Ru$_2$BC (P$\bar{6}$m2) was studied in PBEsol+DMFT, where its max. long-lived d moment (PM state) equals 0.137 μB, its max. d-shell μ$_{inst}$ equals 1.618 μB and its m*/m$_{band}$ equals 1.137.
LaRhSi$_2$ (Cmcm) was studied in PBEsol+DMFT, where its max. long-lived d moment (PM state) equals 0.033 μB, its max. d-shell μ$_{inst}$ equals 1.154 μB and its m*/m$_{band}$ equals 1.021.
Within PBEsol+DMFT, Fe$_4$Pt$_3$Ni (Pmmm) is found to have a max. long-lived d moment (PM state) of 2.518 μB and a max. d-shell μ$_{inst}$ of 2.773 μB.
Sr$_2$CoO$_2$Cl$_2$ (I4/mmm) was studied in PBEsol+DMFT, where its max. long-lived d moment (PM state) equals 2.853 μB and its max. d-shell μ$_{inst}$ equals 2.883 μB.
FePt$_2$Cd (P4/mmm) was studied in PBEsol+DMFT, where its max. long-lived d moment (PM state) equals 2.751 μB and its max. d-shell μ$_{inst}$ equals 2.927 μB.
FeIr$_3$Ga$_2$ (P4/mmm) ((110) biaxial strain, ε = -1%) was studied in PBEsol+DMFT, where its max. long-lived d moment (PM state) equals 2.848 μB and its max. d-shell μ$_{inst}$ equals 3.001 μB.
Within PBEsol+DMFT, VPd6In (P4/mmm) is found to have a max. long-lived d moment (PM state) of 1.156 μB, a max. d-shell μ$_{inst}$ of 2.197 μB and a m*/m$_{band}$ of 1.946.
Within PBEsol+DMFT, FeAuPdMn (I-4m2) is found to have a max. long-lived d moment (PM state) of 3.778 μB and a max. d-shell μ$_{inst}$ of 3.888 μB.
Within PBEsol+DMFT, Ru$_6$CoAu (Pm$\bar{3}$) is found to have a max. long-lived d moment (PM state) of 0.748 μB, a max. d-shell μ$_{inst}$ of 1.657 μB and a m*/m$_{band}$ of 1.542.
Within PBEsol+DMFT, Sc2RuNi (P4/mmm) is found to have a max. long-lived d moment (PM state) of 0.038 μB, a max. d-shell μ$_{inst}$ of 1.426 μB and a m*/m$_{band}$ of 1.091.
Within PBEsol+DMFT, MgLaNi$_2$Ga$_2$ (P$\bar{3}$m1) is found to have a max. long-lived d moment (PM state) of 0.056 μB, a max. d-shell μ$_{inst}$ of 0.967 μB and a m*/m$_{band}$ of 1.146.
CuTi$_2$Sb$_3$ (P$\bar{4}$m2) (constrained to the CuTa$_2$Sb$_3$ lattice) was studied in PBEsol+DMFT, where its max. long-lived d moment (PM state) equals 0.247 μB, its max. d-shell μ$_{inst}$ equals 1.668 μB and its m*/m$_{band}$ equals 1.219.
Within PBEsol+DMFT, CrPtGa (P3m1) is found to have a max. long-lived d moment (PM state) of 4.104 μB and a max. d-shell μ$_{inst}$ of 4.228 μB.
Within PBEsol+DMFT, VMn2Si (P4/mmm) is found to have a max. long-lived d moment (PM state) of 0.400 μB, a max. d-shell μ$_{inst}$ of 1.890 μB and a m*/m$_{band}$ of 1.496.
Within PBEsol+DMFT, NbCr3C2N2 (C2/m) is found to have a max. long-lived d moment (PM state) of 0.230 μB, a max. d-shell μ$_{inst}$ of 1.921 μB and a m*/m$_{band}$ of 1.322.
Within PBEsol+DMFT, Sr2Mo2CP2 (C2/m) (on the lattice of Sr2Mn2CP2) is found to have a max. long-lived d moment (PM state) of 0.222 μB, a max. d-shell μ$_{inst}$ of 1.732 μB and a m*/m$_{band}$ of 1.183.
MoIr$_2$Co (Cmcm) was studied in PBEsol+DMFT, where its max. long-lived d moment (PM state) equals 0.266 μB, its max. d-shell μ$_{inst}$ equals 1.753 μB and its m*/m$_{band}$ equals 1.241.
Ni$_2$TeSe$_3$ (Pm) was studied in PBEsol+DMFT, where its max. long-lived d moment (PM state) equals 0.090 μB, its max. d-shell μ$_{inst}$ equals 1.067 μB and its m*/m$_{band}$ equals 1.160.
CoFe7B4 (Amm2) (at 6 GPa) was studied in PBEsol+DMFT, where its max. long-lived d moment (PM state) equals 1.078 μB, its max. d-shell μ$_{inst}$ equals 1.989 μB and its m*/m$_{band}$ equals 2.038.
Within PBEsol+DMFT, VAu$_2$ (Immm) (remark: not the ground state) is found to have a max. long-lived d moment (PM state) of 2.254 μB and a max. d-shell μ$_{inst}$ of 2.756 μB.
TaPd$_2$Au (R$\bar{3}$m) was studied in PBEsol+DMFT, where its max. long-lived d moment (PM state) equals 0.026 μB, its max. d-shell μ$_{inst}$ equals 0.740 μB and its m*/m$_{band}$ equals 1.026.
Ir3RuCu2 (P4mm) was studied in PBEsol+DMFT, where its max. long-lived d moment (PM state) equals 0.098 μB, its max. d-shell μ$_{inst}$ equals 1.579 μB and its m*/m$_{band}$ equals 1.041.
Within PBEsol+DMFT, FeCo5Pd (R3m) is found to have a max. long-lived d moment (PM state) of 1.617 μB, a max. d-shell μ$_{inst}$ of 2.319 μB and a m*/m$_{band}$ of 2.514.
NaPbCoH6 (F-43m) was studied in PBEsol+DMFT, where its max. long-lived d moment (PM state) equals 0.038 μB and its max. d-shell μ$_{inst}$ equals 1.220 μB.